r2SCAN+rVV10 shifted to the HSE06 gap gives Cs2RbInO3 in C2/m a refractive index at 589 nm at 39° to the c axis of 1.82, a refractive index along the b axis at 589 nm of 1.86 and a n(589 nm) at 51° from the a axis of 1.87.
r2SCAN+U+rVV10 shifted to the HSE06 gap predicts that CoH10As4O16 in P-1 has a refractive index at 589 nm at 43° to the c axis of 1.64, a real part of the refractive index at 589 nm with the electric field 28° off the b axis of 1.69 and a n(589 nm) at 33° from the a axis of 1.71.